Crystal, System, Theory, Remark, Result
free-standing (101) slab of tetragonal (P42/nmc) Hf₀.₅Zr₀.₅O₂ with 5 cation layers, "clean film at a biaxial strain of +3%, Hf planes alternating with Zr planes, indexed to a 3.6 × 3.6 × 5.2 Å bulk cell", one-shot HSE06 on r2SCAN+rVV10 orbitals and geometries, not checked against measurements; it may have no barrier to the lower form; only metastable; the k-mesh can miss a band edge, ionisation energy (polarization's positive face) 7.60 eV; ionisation energy (polarization's negative face) 7.71 eV; electron affinity (polarization's positive face) 2.18 eV; electron affinity (polarization's negative face) 2.29 eV; theoretical band gap (counting any surface states) 5.42 eV
free-standing (110) slab of tetragonal (P42/nmc) ZrO₂ with 7 cation layers, "indexing cell: 3.6 × 3.6 × 5.2 Å, adsorbates: none", HSE06 on r2SCAN+rVV10 geometries, this method missed its lab check; it may have no barrier to the lower form; only metastable; the k-mesh can miss a band edge, "ionisation energy (from the bulk band edge, mean of both faces) 8.86 eV"
a free-standing (101) film of 8 cation layers cut from polar orthorhombic (Pca21) HfO2, "polar axis c, with 3 H2O taken up on each face and 1 × (H⁺ taken off on the positive face and H⁺ added on the negative face) per 36 Å² cell", one-shot HSE06 on r2SCAN+rVV10 orbitals and geometries, this method missed its lab check; some molecules are loosely bound and turn easily; sensitive to the arrangement of H; the k-mesh can miss a band edge, "ionisation energy (from the bulk band edge, polarization's positive face) 7.62 eV; ionisation energy (from the bulk band edge, polarization's negative face) 6.62 eV"